compound & space group & theory & theoretical absorption onset energy minus bandgap [eV] & optical absorption edge at 10 μm⁻¹ (direct transitions only) [eV] & absorption coefficient at 589 nm from direct transitions [per μm] & theoretical maximum power conversion efficiency of a 0.5 μm thick solar cell from direct absorption [%] \\
\hline
Ac$_{4}$N$_{2}$STe$_{2}$ & C2/m & r²SCAN+rVV10 shifted to the HSE06 gap & 0.50 & 3.33 & 3.6 & 17.5 \\
PuSe$_{4}$SrTl$_{2}$ & P2/m & r²SCAN+rVV10 shifted to the HSE06 gap & 0.09 & 1.56 & 12 & 14.4 \\
Br$_{6}$LiSnTl & P$\bar{3}$1c & r²SCAN+rVV10 shifted to the HSE06 gap & 0.16 & 2.58 & 0.00 & 14.0 \\
Ba$_{5}$N$_{6}$Ti$_{2}$ & P$\bar{1}$ & r²SCAN shifted to the HSE06 gap & 0.19 & 3.11 & 0.00 & 9.6 \\
NaLiNbBr6 & P-31c & r²SCAN+rVV10 shifted to the HSE06 gap & 0.17 & 1.65 & 0.00 & 15.5 \\
NaSr2CeS4 & P2/m & r²SCAN+rVV10 shifted to the HSE06 gap & 1.74 & 5.15 & 0.00 & 2.1 \\
Ga$_{3}$K & I$\bar{4}$m2 & r²SCAN shifted to the HSE06 gap & 0.12 & 0.89 & 50 & 16.4 \\
AtCl$_{7}$Ti$_{3}$ & Cm & r²SCAN+U+rVV10 shifted to the HSE06 gap & 0.08 & 1.29 & 0.42 & 23.7 \\